Computed values

1. RuPt (space group P4/mmm): DFT-LDA density of states N(E) averaged over approximately E_F ± 0.2 eV 1.295 states/eV per atom, mean Fermi speed 4.987 10⁵ m/s
2. SbWAs3 (space group R-3c): DFT-LDA density of states N(E) averaged over approximately E_F ± 0.2 eV 0.490 states/eV per atom
3. Al3CuNiRh (space group Cmcm): PET-OMat-S (machine-learned potential) cell volume per atom 13 Å3/atom
4. ZrBr4 (space group P2/c), -1.5% biaxial strain in the (001) plane: r2SCAN+D3(BJ) d_max from Br to its first coordination shell 2.819 Å, lattice strain Δd/d_0 of the (001) planes 0.759 %
5. NaAs (space group P212121), at 3 GPa: DFT (PBEsol) CBM effective mass 0.26 m₀
6. rutile titanium(IV) oxide, -3% biaxial (001) strain at constant perpendicular cell length: HSEsol computed energy band gap 3.4 eV [measured: unstrained TiO2 (rutile, P42/mnm): band gap = 3.0 eV (direct)]
7. ReVS2Te2 (space group P-6m2), biaxially strained by +3% in the (0001) plane: PBE+D3(BJ) lattice strain Δd/d_0 of the (0001) planes -1.656 %
8. SnGe3S2Se2 (space group Pm), biaxially strained by +2.4% in the (001) plane: rVV10 d_max from Sn to its first coordination shell 2.843 Å, lattice strain Δd/d_0 of the (001) planes -1.348 %
9. iron triantimonide skutterudite: DFT (r2SCAN) magnetization M 0.2 μB/atom
10. Bi4S3Te3 (space group R3m), -1% strain applied along the [1-100] axis: PET-MAD-S 1.6+D3(BJ) (machine-learned potential) E_strained − E_unstrained 0.545 meV atom⁻¹, uniaxial stress (tension positive) -0.577 GPa
11. Fe5Pt2Ni3 (space group P2/m): DFT (PBE) (remark: doubtful: it includes the strain energy of another functional's geometry) enthalpy of formation -0.1 eV/atom
12. NbVO4 (space group Cmmm): LDA (VWN) magnetization M 0.3 μB/atom
13. ferroelectric orthorhombic zirconium(IV) oxide, +2.4% [100] uniaxial strain, lateral dimensions fixed: DFT-LDA E_strained − E_unstrained 7.076 meV atom⁻¹, uniaxial stress (tension positive) 8.766 GPa
14. V3Mn3Ga2N2 (space group P-4m2): DFT (PBE) cell volume per atom 12 Å3/atom
15. InCuNi2 (space group F-43m): DFT (r2SCAN) enthalpy of formation 0.0 eV/atom
16. L1₀-ordered AgAu, biaxially strained by +1% in the (100) plane: DFT (PBEsol) computed energy band gap 0.0 eV
17. CrWO6, free-standing 2D crystal: DFT (PBEsol) (remark: doubtful) EA 6.9 eV
18. VInO3 (space group Pnma): DFT (PBE) computed energy band gap 0.0 eV
19. SnZrS4, free-standing 2D crystal: DFT (PBEsol) mean distance to the closest neighbouring atom 2.545 Å, thickness d from the bottommost to the topmost atom 2.931 Å, a-axis lattice constant 3.625 Å, b lattice parameter 6.371 Å, mean S-site bond distance (CN = 3) 2.567 Å
20. Sn2CdO3 (space group C2/m): HSEsol computed minimum vertical band gap 2.426 eV
21. anatase hafnium(IV) oxide: GW (G0W0@PBE) computed energy band gap 6.3 eV [measured: HfO2 (phase not stated): band gap = 5.8 eV (approximate value)]
22. wurtzite zinc telluride (space group P63mc), -1% strain applied along the [0001] axis: DFT (PBEsol) a-axis lattice constant 4.288 Å, lattice constant c 6.973 Å, crystallographic density D_x 5.771 g/cc, mean distance to the closest neighbouring atom 2.620 Å, minimum first-shell distance around Zn 2.620 Å, d_max from Zn to its first coordination shell 2.623 Å [measured: unstrained ZnTe (F-43m): density = 5.636 g/cm³ (300 K); unstrained ZnTe (wurtzite, P63mc): a = 4.31, c = 7.09 Å (298 K)]
23. trigonal Te (space group P3121), +2% uniaxial strain along [1-100]: SevenNet-l3i5+D3(BJ) (machine-learned potential) softest optical mode frequency at q = 0 (negative if unstable) 54.51 1/cm
24. InTe, sheet: DFT (PBE) computed minimum vertical band gap 1.734 eV
25. HgLi2GeO4 (space group C2221): DFT (PBEsol) (remark: without LO-TO splitting) ω_max(Γ) 718 1/cm
26. PbGe (space group P63mc), biaxially strained by +0.75% in the (11-20) plane: rVV10 density of states N(E) averaged over approximately E_F ± 0.2 eV 0.247 states/eV per atom, mean Fermi speed 4.887 10⁵ m/s, E_strained − E_unstrained 0.790 meV atom⁻¹, mean in-plane stress (negative in compression) 0.497 GPa
27. WMoS4 (space group R3m): PBE+D3(BJ) cell volume per atom 17 Å3/atom
28. LiPt4Au2Cd (space group Pmmm): DFT-LDA computed energy band gap 0.0 eV
29. Ga2In3P2As3 (space group R3m), biaxially strained by -0.5% in the (0001) plane: SevenNet-0 (machine-learned potential) cell volume per atom 26 Å3/atom
30. nickel monosilicide (space group P63/mmc): DFT (r2SCAN) N(E_F) 0.419 states/eV per atom, mean Fermi speed 7.537 10⁵ m/s, energy relative to the Pnma phase 508.8 meV atom⁻¹
31. Cd2I3Cl (space group R-3m), biaxially strained by +0.8% in the (0001) plane: PBE+D3(BJ) static dielectric constant ε_0 10
32. CrAgRbF6 (space group Imma): PBE+U magnetization M 0.3 μB/atom